Calculated properties

We ran DFT-r2SCAN on CaPd3B (P2_1/m, #11) and found that its Pd 4d orbital occupancy per atom is 9.3, its occupied Pd 4d band centre relative to E_F is -3.39 eV, its B 2p orbital occupancy per atom is 2.4 and its occupied B 2p band centre relative to E_F is -4.47 eV.

When TiTcRhSn (F-43m) is calculated with DFT-r2SCAN, the Ti 3d orbital occupancy per atom is 2.7, the occupied Ti 3d band centre relative to E_F is -2.75 eV, the Tc 4d orbital occupancy per atom is 6.5, the occupied Tc 4d band centre relative to E_F is -2.39 eV, the Rh 4d orbital occupancy per atom is 8.4 and the occupied Rh 4d band centre relative to E_F is -3.63 eV.

We ran r2SCAN+rVV10 on La8PtSe4S3 (R-3m, #166) and found that its La 5d orbital occupancy per atom is 2.1, its La 4f orbital occupancy per atom is 0.2, its occupied La 4f band centre relative to E_F is -2.68 eV, its Pt 5d orbital occupancy per atom is 8.8, its occupied Pt 5d band centre relative to E_F is -3.72 eV and its Se 4p orbital occupancy per atom is 4.5.

When IrCdTlH6 (P312, #149) is calculated with DFT-r2SCAN, the Tl 6p orbital occupancy per atom is 0.9, the thallium 6p band centre (filled states only, valence band top at zero) is -3.12 eV, the H 1s orbital occupancy per atom is 1.2 and the hydrogen 1s band centre (filled states only, valence band top at zero) is -3.39 eV.

When Mg5Zn3 (I4/mmm) is calculated with DFT-r2SCAN, the Zn 3d orbital occupancy per atom is 10 and the occupied Zn 3d band centre relative to E_F is -7.61 eV.

We ran r2SCAN+rVV10 on C19H12F5NO2S (P-1, #2) and found that its N 2p orbital occupancy per atom is 3.9, its nitrogen 2p band centre (filled states only, valence band top at zero) is -5.65 eV, its S 3p orbital occupancy per atom is 1.5, its sulfur 3p band centre (filled states only, valence band top at zero) is -7.65 eV, its F 2p orbital occupancy per atom is 5.2 and its fluorine 2p band centre (filled states only, valence band top at zero) is -6.69 eV.

When CaMgCuGe2 (I-4m2, #119) is calculated with DFT-r2SCAN, the Cu 3d orbital occupancy per atom is 9.8, the occupied Cu 3d band centre relative to E_F is -3.14 eV, the Ge 4s orbital occupancy per atom is 1.6, the occupied Ge 4s band centre relative to E_F is -8.89 eV, the Ge 4p orbital occupancy per atom is 3.8 and the occupied Ge 4p band centre relative to E_F is -2.80 eV.

We ran DFT-r2SCAN on Sc2MnRu5B2 (P4/mbm, #127) and found that its Sc 3d orbital occupancy per atom is 1.8, its occupied Sc 3d band centre relative to E_F is -2.20 eV, its Mn 3d orbital occupancy per atom is 5.5, its occupied Mn 3d band centre relative to E_F is -2.56 eV, its Ru 4d orbital occupancy per atom is 7.3 and its occupied Ru 4d band centre relative to E_F is -2.48 eV.

When Y5Nb2O12 (C2/m, #12) is calculated with DFT-r2SCAN, the Y 4d orbital occupancy per atom is 1.1, the yttrium 4d band centre (filled states only, valence band top at zero) is -4.38 eV, the Nb 4d orbital occupancy per atom is 2.7, the niobium 4d band centre (filled states only, valence band top at zero) is -5.56 eV, the O 2p orbital occupancy per atom is 4.9 and the oxygen 2p band centre (filled states only, valence band top at zero) is -4.13 eV.

When LiCr2AsO6 (R3, #146) is calculated with r2SCAN+U, the O 2p orbital occupancy per atom is 5.0 and the oxygen 2p band centre (filled states only, valence band top at zero) is -3.62 eV.

When Mg3ZnGa3 (C2/m, #12) is calculated with DFT-r2SCAN, the Zn 3d orbital occupancy per atom is 9.9, the occupied Zn 3d band centre relative to E_F is -7.85 eV, the Ga 4s orbital occupancy per atom is 1.5, the occupied Ga 4s band centre relative to E_F is -6.45 eV, the Ga 4p orbital occupancy per atom is 3.1 and the occupied Ga 4p band centre relative to E_F is -2.89 eV.

We ran DFT-r2SCAN on YSc3O6 (P2_1/m, #11) and found that its Y 4d orbital occupancy per atom is 1.2, its yttrium 4d band centre (filled states only, valence band top at zero) is -2.61 eV, its Sc 3d orbital occupancy per atom is 1.2, its scandium 3d band centre (filled states only, valence band top at zero) is -2.72 eV, its O 2p orbital occupancy per atom is 5.0 and its oxygen 2p band centre (filled states only, valence band top at zero) is -2.18 eV.

When SrCaY2 (P4mm) is calculated with DFT-r2SCAN, the Y 4d orbital occupancy per atom is 2.1 and the occupied Y 4d band centre relative to E_F is -0.72 eV.

We ran r2SCAN+rVV10 on Tl2CdBr8 (C2/m, #12) and found that its Tl 6s orbital occupancy per atom is 1.2, its thallium 6s band centre (filled states only, valence band top at zero) is -5.94 eV, its Tl 6p orbital occupancy per atom is 1.4, its Cd 4d orbital occupancy per atom is 10, its cadmium 4d band centre (filled states only, valence band top at zero) is -7.27 eV and its Br 4p orbital occupancy per atom is 5.3.

We ran r2SCAN+rVV10 on RbBS2 (R-3c, #167) and found that its Rb 4p orbital occupancy per atom is 6.0, its rubidium 4p band centre (filled states only, valence band top at zero) is -10.04 eV, its B 2p orbital occupancy per atom is 2.3, its S 3p orbital occupancy per atom is 4.6 and its sulfur 3p band centre (filled states only, valence band top at zero) is -2.27 eV.

We ran DFT-r2SCAN on Ca3MgNi8 (R3m, #160) and found that its Ni 3d orbital occupancy per atom is 9.0 and its occupied Ni 3d band centre relative to E_F is -1.72 eV.

When BiInO3 (Pnma, #62) is calculated with DFT-r2SCAN, the Bi 6s orbital occupancy per atom is 1.7, the bismuth 6s band centre (filled states only, valence band top at zero) is -8.15 eV, the Bi 6p orbital occupancy per atom is 1.3, the bismuth 6p band centre (filled states only, valence band top at zero) is -3.59 eV, the In 5s orbital occupancy per atom is 0.6 and the indium 5s band centre (filled states only, valence band top at zero) is -5.45 eV.

When AgMgSnSe4 (Imma) is calculated with r2SCAN+rVV10, the Ag 4d orbital occupancy per atom is 9.7, the occupied Ag 4d band centre relative to E_F is -3.82 eV, the Sn 5s orbital occupancy per atom is 1.3, the occupied Sn 5s band centre relative to E_F is -7.68 eV, the Sn 5p orbital occupancy per atom is 2.1 and the Se 4p orbital occupancy per atom is 4.7.

We ran DFT-r2SCAN on YHfIrO6 (P-31c, #163) and found that its O 2p orbital occupancy per atom is 4.9 and its oxygen 2p band centre (filled states only, valence band top at zero) is -3.66 eV.

We ran DFT-r2SCAN on Zr10CoSb5 (I422, #97) and found that its Sb 5p orbital occupancy per atom is 3.6 and its occupied Sb 5p band centre relative to E_F is -3.72 eV.

We ran DFT-r2SCAN on Ca2Mg3Ga2 (C2/m, #12) and found that its Ga 4s orbital occupancy per atom is 1.7, its occupied Ga 4s band centre relative to E_F is -6.11 eV, its Ga 4p orbital occupancy per atom is 3.6 and its occupied Ga 4p band centre relative to E_F is -1.89 eV.

We ran DFT-r2SCAN on ScAuGaAl (Pmmm, #47) and found that its Sc 3d orbital occupancy per atom is 2.1, its occupied Sc 3d band centre relative to E_F is -2.10 eV, its Au 5d orbital occupancy per atom is 9.5, its occupied Au 5d band centre relative to E_F is -5.30 eV, its Ga 4s orbital occupancy per atom is 1.2 and its occupied Ga 4s band centre relative to E_F is -6.45 eV.

We ran r2SCAN+U on AgPuO4 (C2/m, #12) and found that its O 2p orbital occupancy per atom is 4.5 and its occupied O 2p band centre relative to E_F is -3.37 eV.

When Mn3Co (Cmcm, #63) is calculated with DFT-r2SCAN, the Mn 3d orbital occupancy per atom is 5.6, the occupied Mn 3d band centre relative to E_F is -3.16 eV, the Co 3d orbital occupancy per atom is 7.9 and the occupied Co 3d band centre relative to E_F is -2.16 eV.